gallium niobium oxide (GaNbO4) (I41md), (110) face, 9.3 Å film by HSE → avg. NN distance r_NN 1.872 angstrom, slab thickness d between the centres of the outermost atoms 8.972 angstrom, shortest nearest-neighbor distance 1.812 angstrom
Cd4Mg3S6Se (Cm), bismuth-on-sulfur substitution (Bi(S)) (site 2 of 6), 1 in 12 by HSE (remark: doubtful: it includes the strain energy of another functional's geometry) → substitutional energy 3.94 eV